Simulation summary

crystal	symmetry	method	closest Nb–F contact distance [Å]	closest Cs–F contact distance [Å]
Cs2NbF6	Cmcm	r2SCAN	1.91	3.06